Rb3FeBr5 (Ibam)
functional: r2SCAN+U+rVV10
magnetization M: 0.0 μB per atom

La3Zn4Sn4 (C2/m)
functional: r2SCAN meta-GGA
enthalpy of formation: -0.6 eV atom⁻¹

CaPd2 (P63/mmc)
functional: r2SCAN meta-GGA
average Bader charge of Ca: 1.37 e
average Bader charge of Pd: -0.69 e

Rb2KPuCl6 (P21/c)
functional: r2SCAN+U
occupation n_4p per Rb atom: 6.0
occupied Rb 4p band center relative to the valence band maximum: -10.18 eV
occupation n_3p per K atom: 6.0
occupied K 3p band center relative to the valence band maximum: -12.77 eV
occupation n_6d per Pu atom: 1.8
occupation n_5f per Pu atom: 5.2

Zr5RuSb2 (I4/mcm)
functional: r2SCAN meta-GGA
ε2 at 3 eV excluding the intraband (Drude) term: 15
ε2 at 5 eV excluding the intraband (Drude) term: 11

BaNd2MnS5 (I4/mcm)
functional: r2SCAN meta-GGA
me*: 0.53 m0

MnPtO4 (P21/c)
functional: r2SCAN+U
site-averaged Mn spin moment (incl. induced contributions): 3 Bohr magnetons

Y3Mg4Ag (P4/mmm)
functional: r2SCAN meta-GGA
volume-normalized absorption cross section of a small nanosphere in water (400–700 nm): 22 μm²/μm³
volume-normalized absorption cross section of a small nanosphere in water (700–1350 nm): 4.9 μm²/μm³

C16H12Cl4N2 (P21/c)
functional: r2SCAN+rVV10
enthalpy of formation: 0.0 eV atom⁻¹

C11H8IN3O (P-1)
functional: r2SCAN+rVV10
pressure coefficient of the band gap dE_g/dP: -135 meV/GPa
computed V(dE_g/dV): 1.72 eV
computed derivative of the smallest direct gap with respect to ln V: 1.66 eV
inverse volume compressibility: 12.8 GPa

MgRhPtAl (F-43m)
functional: r2SCAN meta-GGA
volume-normalized absorption cross section of a small nanosphere in water (400–700 nm): 21 μm²/μm³
volume-normalized absorption cross section of a small nanosphere in water (700–1350 nm): 6.7 μm²/μm³

Ba2FeV2O8(OH) (P21/m)
functional: r2SCAN+U
EFG Vzz (Fe): 4.39 ×10²¹ V/m²
EFG asymmetry (Fe): 0.31
EFG Vzz (H): 3.32 ×10²¹ V/m²
EFG asymmetry (H): 0.03
H quadrupolar coupling constant CQ (absolute value): 0.230 MHz
highest ν_NQR(H): 0.174 MHz

Rb3Nd2AcSe6 (C2/m)
functional: r2SCAN+rVV10
remark: 4f levels left out
convex hull distance ΔE_hull: 5 meV per atom
mass per unit volume: 5.16 g/cm³
formation energy with SOC: -2.033 eV atom⁻¹

BaCoAtO6 (P312)
functional: r2SCAN+U
distance between the nearest cobalt and oxygen atoms: 1.91 angstrom
distance between the nearest astatine and oxygen atoms: 2.01 angstrom
distance between the nearest barium and oxygen atoms: 2.68 angstrom

Y5Co2Al2 (Pbam)
functional: r2SCAN meta-GGA
average Bader charge of Y: 1.18 e
average Bader charge of Co: -1.66 e
average Bader charge of Al: -1.29 e

SrMg2Ni2 (I4/mmm)
functional: r2SCAN meta-GGA
L* value: 84
CIELAB a*: 0.00
b* value: -2
chroma C*: 2

Nb6MoCo (I4/mmm)
functional: r2SCAN meta-GGA
average volume of niobium atoms by Bader partitioning: 16.7 Å^3
average volume of molybdenum atoms by Bader partitioning: 18.8 Å^3
average volume of cobalt atoms by Bader partitioning: 15.7 Å^3

LaAl3Br12 (P3121)
functional: r2SCAN with spin–orbit coupling
SOC-corrected r2SCAN band gap: 3.17 eV

CrAl2 (Cmcm)
functional: r2SCAN meta-GGA
volume per atom: 14 Å³/atom

NiRh2B2 (C2/c)
functional: r2SCAN meta-GGA
elastic modulus c46: 27.7 GPa

CrHf2S4 (C2/m)
functional: r2SCAN meta-GGA
DOS at the Fermi level (SOC included): 0.30 per eV per atom
spin-orbit-corrected cohesive energy E_coh: 5.41 eV atom⁻¹

Ta2SiH (I4/mcm)
functional: r2SCAN meta-GGA
ε2 at 0.5 eV excluding the intraband (Drude) term: 35
ε2 at 0.75 eV excluding the intraband (Drude) term: 28
ε2 at 1 eV excluding the intraband (Drude) term: 27
ε2 at 1.25 eV excluding the intraband (Drude) term: 24
ε2 at 1.5 eV excluding the intraband (Drude) term: 22
ε2 at 2 eV excluding the intraband (Drude) term: 21

CmBN2 (R-3c)
functional: r2SCAN meta-GGA
convex hull distance ΔE_hull: 0.0 meV per atom
cohesive energy (E_coh): 6.37 eV atom⁻¹
mass per unit volume: 9.96 g/cm³
net magnetic moment: 0.00 μB per formula unit
formation energy with SOC: -1.468 eV atom⁻¹

Tl2AlF5 (Cmcm)
functional: r2SCAN meta-GGA
mass per unit volume: 6.06 g/cm³

Sc5Ni4Si6 (Immm)
functional: r2SCAN meta-GGA
L* value: 76
CIELAB a*: -1
b* value: 4
chroma C*: 4

CaYIrGe2 (C2/m)
functional: r2SCAN meta-GGA
Re εr at 633 nm wavelength: 5.8
ε2 at 633 nm: 14

C9H12F9OP (R3c)
functional: r2SCAN+rVV10
me* in the ab plane: 1.4 m0
electron m* (∥ c): 0.96 m0

Mn6O7F5 (P1)
functional: r2SCAN+U
me*: 2.40 m0

Fr2AgPuBr6 (Fm-3m)
functional: r2SCAN+rVV10
abs(m_spin) on Pu (SOC): 4.63 Bohr magnetons
net spin magnetisation including spin-orbit coupling: 4.85 μB per formula unit

KPa2S3 (P63/mmc)
functional: r2SCAN meta-GGA
abs(m_spin) on Pa (SOC): 0.09 Bohr magnetons
net spin magnetisation including spin-orbit coupling: 0.21 μB per formula unit

NaMoSiO5 (C2/c)
functional: r2SCAN+U
average volume of sodium atoms by Bader partitioning: 8.5 Å^3
average volume of molybdenum atoms by Bader partitioning: 9.2 Å^3
average volume of silicon atoms by Bader partitioning: 2.8 Å^3
average volume of oxygen atoms by Bader partitioning: 15.0 Å^3

CuTaS2 (P63mc)
functional: r2SCAN meta-GGA
average volume of copper atoms by Bader partitioning: 12.9 Å^3
average volume of tantalum atoms by Bader partitioning: 13.6 Å^3
average volume of sulfur atoms by Bader partitioning: 19.1 Å^3